Task: estimate the r2SCAN+rVV10 result for pyrochlore Pb4Ru4O13.
Answer: density 8.88 g/cm³, energy above competing phases -42 meV/atom, cohesive energy 4.94 eV/atom and states at Fermi level 0.27 per eV per atom